Computed values

ordered SnS₀.₅Se₀.₅Te (P3m1, no. 156), fixed Pt₂SSeTe₂ cell / rev-vdW-DF2 / mean nearest-neighbor separation: 2.721 Å / mean bond length between the Sn site and its 6 nearest neighbours: 2.747 Å
CaFeF₄ (I4/mcm, no. 140), ε_biax = +2.4% in the (001) plane, all other strains zero / DFT-PBEsol / mean nearest-neighbor separation: 2.038 Å / shortest center-to-vertex distance in the Fe coordination polyhedron: 1.970 Å / d_max from Fe to its first coordination shell: 1.970 Å